Simulation summary

Q: What does DFT-r2SCAN give for Ru [Fm-3m, no. 225] (in tension along [111], other stresses relaxed) (remark: past the first instability in r2SCAN)?
A: The smallest ruthenium–ruthenium separation at maximum stress between atoms that were neighbours at zero strain is 2.61 Å and the maximum Ru-Ru distance at maximum stress among pairs that are neighbors at zero strain is 3.02 Å.